Simulation summary

Within r²SCAN+rVV10, rock-salt MgO with 4 Be for Mg in 16 formula units (one quasi-random cell, (001) film clamped to the lattice of VN, space group P1, pseudocubic axes a ≤ b) (remark: this method missed its lab check; r2SCAN+rVV10 missed a lab check of how strain shifts anatase's soft mode) is found to have a soft-mode wavenumber along a of 403 1/cm, a soft-mode frequency ωs in the b direction of 397 1/cm, a c-axis soft-mode frequency of 446 1/cm, a relative contribution of the soft mode to the lattice dielectric constant along a of 0.10, a fraction of the b-axis ionic permittivity due to the soft mode of 0.10 and a fraction of the c-axis ionic permittivity due to the soft mode of 0.10.
fragmentation of a free Ag(N2) molecule into N2⁺ + Ag⁻ by inelastic electron scattering was studied in ωB97M-V//ωB97X-D3(BJ) (remark: not checked against measurements; unsure, as CCSD(T) disagrees), where its thermodynamic threshold (T = 0 K) equals 14.87 eV.